Calculated properties

Within HSE06, orthorhombic Pb4GeSn3 in Cmm2, #35 (uniaxial strain ∥ [001]: +1.2%) is found to have a DOS near EF (about ±0.2 eV) of 0.123 states/eV per atom, a strain energy of 0.589 meV atom⁻¹ and an axial stress under uniaxial loading (tensile positive) of 0.413 GPa. orthorhombic ferric niobate in Pnc2, #30 (cell parameters taken from ScNbO4) was studied in BLYP+U, where its maximum site-projected spin moment equals 4.249 Bohr magnetons.